Computed values

AM05 run on ordered MnFe2Si0.5Ge0.5 (P4/mmm, tetragonal), SL with (m, n) = (1, 1) finished: theoretical band gap = 0.00 eV
r²SCAN+SOC run on CaLaSe2 (P4/mmm, tetragonal) finished: theoretical band gap = 0.00 eV
GGA-PBEsol run on GeS2Sc3 (Immm, orthorhombic) finished: theoretical band gap = 0.00 eV
M08-SO run on CaPb2Te3 (Immm, orthorhombic) finished: theoretical band gap = 3.29 eV
HSE run on ordered Ca3Sn0.5Ge0.5O (Pmma, orthorhombic), SL with (m, n) = (2, 2) (remark: doubtful) finished: theoretical band gap = 0.47 eV
AM05 run on As2LaTe2Y (Pmc21, orthorhombic), SL with (m, n) = (1, 1) finished: theoretical band gap = 0.00 eV
GAM run on CoGeSiV (P21/m, monoclinic), SL with (m, n) = (2, 2) finished: theoretical band gap = 0.00 eV
HISS run on TaNbPt2Se6Te2 (P3m1), 2 + 2 superlattice finished: theoretical band gap = 0.00 eV
MS2 run on C11b Ni2Ta finished: theoretical band gap = 0.00 eV
r²SCAN run on CaSSeY (P4/mmm, tetragonal), SL with (m, n) = (1, 1) finished: theoretical band gap = 0.00 eV
DSH run on LaBrClI (Pm), 3 + 3 superlattice finished: theoretical band gap = 4.81 eV
DSH run on AgAl2AuS4 (P3m1, trigonal), SL with (m, n) = (3, 3) finished: theoretical band gap = 2.36 eV
HSE run on NpAl2 (P6/mmm) finished: theoretical band gap = 0.00 eV [experiment: NpAl2 (MgCu2 type, Fd-3m): band gap = 0 eV (metallic, no gap)]
HSE run on AlS (I4/mmm, tetragonal) finished: theoretical band gap = 1.23 eV
PBEsol+DMFT run on NiRhSb2Sr (P4/nmm, tetragonal) finished: theoretical band gap = 0.00 eV
HSE run on FeLiNbPb (F-43m, cubic) finished: theoretical band gap = 1.43 eV
BLYP run on Ca3S4SeSr3Te (P1, triclinic), SL with (m, n) = (1, 1) finished: theoretical band gap = 2.12 eV
MN12-SX run on cubic Mg2Si finished: theoretical band gap = 0.59 eV [experiment: band gap = 0.77 eV (antifluorite, 0 K)]
PBEsol+DMFT run on AlFe6NSc (P4mm, tetragonal), SL with (m, n) = (1, 1) finished: theoretical band gap = 0.00 eV
HSE run on ordered ZrCuSi0.5Ge0.5P (P-4m2, tetragonal), SL with (m, n) = (1, 1) finished: theoretical band gap = 0.00 eV
HISS run on BaBiN3 (Pm-3m, cubic) finished: theoretical band gap = 0.00 eV
PBEsol+DMFT run on Co2CuSn (P4/mmm, tetragonal) finished: theoretical band gap = 0.00 eV
HSE run on BaCa2CdInZn2 (R3m, rhombohedral), SL with (m, n) = (1, 1) finished: theoretical band gap = 0.00 eV
mBEEF run on TaRhAu (I4mm) finished: theoretical band gap = 0.00 eV
PBEsol+D3(BJ) run on ordered Ba0.25Sr0.75InP (I4mm, tetragonal) finished: theoretical band gap = 0.00 eV
PBEsol+DMFT run on Co2FePd3Pt2 (P4/nmm, tetragonal), SL with (m, n) = (2, 2) finished: theoretical band gap = 0.00 eV
rSCAN run on AgCuO4Y2 (P-6m2, hexagonal), SL with (m, n) = (1, 1) finished: theoretical band gap = 2.41 eV
HSE run on ordered K0.5Na0.5YbSe2 (P-3m1, trigonal), SL with (m, n) = (2, 2) (remark: 4f levels left out) finished: theoretical band gap = 2.81 eV
r²SCAN run on BaCoGeSr (Pm, monoclinic), SL with (m, n) = (2, 2) finished: theoretical band gap = 0.00 eV
r²SCAN run on CuSi2Sr (Cmcm, orthorhombic) finished: theoretical band gap = 0.00 eV
LDA run on ordered InP0.5As0.25Sb0.25 (I-4, tetragonal) finished: theoretical band gap = 0.00 eV
GGA-PBEsol run on C2NbW (Pmm2, orthorhombic), SL with (m, n) = (1, 1) finished: theoretical band gap = 0.00 eV